compound  symmetry  method  result
IrPdSnZr  F-43m  r²SCAN  ε″ (interband, 0.5 eV) 42; ε″ (interband, 0.75 eV) 20; ε″ (interband, 1 eV) 12; ε″ (interband, 1.25 eV) 17; ε″ (interband, 1.5 eV) 18; ε″ (interband, 2 eV) 18
BFeMn  Cmcm  r²SCAN  ε″ (interband, 0.5 eV) 58; ε″ (interband, 0.75 eV) 44; ε″ (interband, 1 eV) 38; ε″ (interband, 1.25 eV) 35; ε″ (interband, 1.5 eV) 30; ε″ (interband, 2 eV) 24
Ca6Pd5Rh  Cmmm  r²SCAN  ε″ (interband, 0.5 eV) 85; ε″ (interband, 0.75 eV) 45; ε″ (interband, 1 eV) 41; ε″ (interband, 1.25 eV) 26; ε″ (interband, 1.5 eV) 16; ε″ (interband, 2 eV) 7.9
Mn  Cmcm  r²SCAN  ε″ (interband, 0.5 eV) 29; ε″ (interband, 0.75 eV) 42; ε″ (interband, 1 eV) 27; ε″ (interband, 1.25 eV) 16; ε″ (interband, 1.5 eV) 12; ε″ (interband, 2 eV) 11
In5LaRu  P4/mmm  r²SCAN  ε″ (interband, 3 eV) 13; ε″ (interband, 5 eV) 7.5
Pt3Rh  I4/mmm  r²SCAN  ε″ (interband, 0.5 eV) 190; ε″ (interband, 0.75 eV) 81; ε″ (interband, 1 eV) 56; ε″ (interband, 1.25 eV) 42; ε″ (interband, 1.5 eV) 35; ε″ (interband, 2 eV) 25
AsTi  P6_3/mmc  r²SCAN  ε″ (interband, 0.5 eV) 48; ε″ (interband, 0.75 eV) 40; ε″ (interband, 1 eV) 34; ε″ (interband, 1.25 eV) 33; ε″ (interband, 1.5 eV) 22; ε″ (interband, 2 eV) 16
GaMgRhZr  F-43m  r²SCAN  ε″ (interband, 0.5 eV) 32; ε″ (interband, 0.75 eV) 31; ε″ (interband, 1 eV) 63; ε″ (interband, 1.25 eV) 37; ε″ (interband, 1.5 eV) 21; ε″ (interband, 2 eV) 16
B2LaN2Ni2Y  P4mm  r²SCAN  ε″ (interband, 3 eV) 8.3; ε″ (interband, 5 eV) 5.2
KTe6Zr2  Amm2  r2SCAN+rVV10  ε″ (interband, 3 eV) 10; ε″ (interband, 5 eV) 8.6
Sc5MgZn6  Immm  r²SCAN  ε″ (interband, 3 eV) 12; ε″ (interband, 5 eV) 9.3
LaRh2SnP  P4/nmm  r²SCAN  ε″ (interband, 3 eV) 11; ε″ (interband, 5 eV) 9.6
NbRu3Ta4  P4/mmm  r²SCAN  ε″ (interband, 0.5 eV) 61; ε″ (interband, 0.75 eV) 49; ε″ (interband, 1 eV) 39; ε″ (interband, 1.25 eV) 34; ε″ (interband, 1.5 eV) 33; ε″ (interband, 2 eV) 45
Ba5Mg4Ga  P4/mmm  r²SCAN  ε″ (interband, 3 eV) 7.0; ε″ (interband, 5 eV) 2.1
BGe2Ru3Zr3  P-62m  r²SCAN  ε″ (interband, 3 eV) 21; ε″ (interband, 5 eV) 11
AgGaMg  P-62m  r²SCAN  ε″ (interband, 3 eV) 11; ε″ (interband, 5 eV) 2.6